{"compound": "a-Si3N4", "system": "one N2 molecule", "method": "rev-vdW-DF2 on r2SCAN+rVV10 geometries", "remark": "not checked against measurements; a learned potential made the glass; for the intact gas, which may also react with the glass", "solution energy at the lowest site (from the free gas, negative if bound, median over 5 cells) [eV]": 1.23}